Computed values

Within r2SCAN+rVV10, an unsupported 2-cation-layer Hf₀.₅Zr₀.₅O₂ (010) slab cleaved from the antipolar Pbca phase (indices based on a 10.0 × 5.2 × 5.1 Å unit cell, layered Hf/Zr ordering, bare surfaces) (remark: not checked against measurements; the film left that phase as it relaxed, and what it became depends on the search) is found to have an excess energy per surface area (mean of both faces, relative to the crystal) of 1.612 J/m², an energy relative to the bulk monoclinic (P21/c) phase of 1298.0 meV per cation and a magnitude of the difference between its faces' vacuum levels of 0.04 eV.
a Pca2_1 HfO₂ (011) slab in vacuum (8 cation layers) (c as the polar axis, uptake of 1 HCl per surface in a 37 Å² cell) was studied in LDA on r2SCAN+rVV10 geometries (remark: not checked against measurements; includes the effect of the field from its faces' net charge; it may have no barrier to the lower form; only metastable), where its excess energy per surface area (mean of both faces, relative to the crystal and free HCl at 0 K) equals 0.890 J/m² and its energy relative to the bulk monoclinic (P21/c) phase and free HCl at 0 K equals 306.5 meV per cation.
Within LDA on r2SCAN+rVV10 geometries, a Pca2_1 ZrO₂ (001) slab in vacuum (4 cation layers) (polar axis ∥ c, H₂O coverage of 2 per 27 Å² cell on each face, face signs from as-cut P) (remark: not checked against measurements; the film left that phase as it relaxed, and what it became depends on the search) is found to have an excess energy per surface area (mean of both faces, relative to the crystal and free H2O at 0 K) of -0.563 J/m² and an energy relative to the bulk monoclinic (P21/c) phase and free H2O at 0 K of -194.4 meV per cation.